crystal, system, functional, d_min(O-Cu) [Å], Bader charge on the oxygen solute [e], V_Voronoi(O solute) [Å³]
"asymmetric CSL boundary of fcc Cu with an O interstitial, Σ75, 52.2°, (3 -4 0)/(2 -11 10)", "site 50 of 96, sorted from most to least stable with an ML potential, 1.04 solute atoms nm⁻²", r²SCAN, 1.93, -1.12, 9.2